First-principles data

When hexagonal NSc3(10-10) (P6322) is calculated with r2SCAN meta-GGA, the surface energy is 1.40 J/m2.
When the (101) surface of BiPaCl8 (Pnma) is calculated with r2SCAN+rVV10, the surface energy is 0.08 J/m2.
When the (11-2) surface of Y6Mn3Ni7Ga2 (C2/m) is calculated with r2SCAN meta-GGA (remark: perhaps lowered by a distortion), the surface energy is 1.43 J/m2.
When the (10-14) surface of MnF3 (R-3) is calculated with r2SCAN+U (remark: perhaps lowered by a distortion), the surface energy is 0.57 J/m2.
We ran r2SCAN meta-GGA on triclinic Mg2NNbO5Ti(1 2 1) (P1) and found that its surface energy is 1.33 J/m2.
When rhombohedral Co3RuY2(21-31) (R-3m) is calculated with r2SCAN meta-GGA, the surface energy is 1.72 J/m2.
When orthorhombic Al4B14Ni3Tc7V7(0 0 1) (Amm2) (spin polarisation off) is calculated with r2SCAN meta-GGA, the surface energy is 2.37 J/m2.
When rhombohedral As7CsNi4(11-20) (R-3) (spin polarisation off) is calculated with r2SCAN meta-GGA (remark: perhaps lowered by a distortion), the surface energy is 0.07 J/m2.
We ran r2SCAN+rVV10 on the (101) surface of TiTe3 (P21/m) and found that its surface energy is 0.26 J/m2.
When cubic C4Pa3(1 0 0) (I-43d) is calculated with r2SCAN meta-GGA, the surface energy is 0.89 J/m2.
We ran r2SCAN meta-GGA on rutile tin dioxide(1 1 0) (P42/mnm) and found that its surface energy is 1.35 J/m2.
When tetragonal Co3Fe4Ni(1 1 0) (P4/mmm) is calculated with r2SCAN meta-GGA, the surface energy is 2.42 J/m2.
We ran r2SCAN+rVV10 on the (001) surface of Sb2TeS2O14 (C2/m) and found that its surface energy is 0.13 J/m2.
We ran DFT (PBEsol) on tetragonal Al2CFe2Y(1 0 3) (P4/mmm) (spin polarisation off) and found that its surface energy is 2.00 J/m2.
When orthorhombic manganese disulfide(1 2 0) (Pnnm) is calculated with r2SCAN+rVV10, the surface energy is 0.36 J/m2.
We ran r2SCAN+rVV10 on monoclinic silica(2 0 -1) (C2) and found that its surface energy is 0.52 J/m2. Experiment gives SiO2 (phase not stated) a mean surface energy of 0.287 J/m² (surface free energy in vacuo).
When the (105) surface of Fe4CoB3 (I4/mcm) is calculated with DFT (PBEsol), the surface energy is 3.28 J/m2.
When orthorhombic In8P6S3(1 0 1) (Imm2) is calculated with r2SCAN+rVV10 (remark: may be polar), the surface energy is 0.74 J/m2.
When monoclinic bismuth phosphate(0 1 0) (C2/c) is calculated with r2SCAN meta-GGA, the surface energy is 0.24 J/m2.
We ran r2SCAN+rVV10 on the (10-11) surface of Ge4Te3S (R3m) and found that its surface energy is 0.31 J/m2.
We ran r2SCAN meta-GGA on monoclinic Be23N22Si5(1 0 -1) (Pm) (remark: may be polar) and found that its surface energy is 2.08 J/m2.
When trigonal Mn2Ru3Zr(01-11) (P-3m1) is calculated with r2SCAN meta-GGA, the surface energy is 2.29 J/m2.
When the (103) surface of Ba2Co3O6(O2) (I-42m) is calculated with r2SCAN meta-GGA, the surface energy is 0.63 J/m2.
When cubic AlOSc3(1 0 0) (Pm-3m) is calculated with r2SCAN meta-GGA, the surface energy is 1.31 J/m2.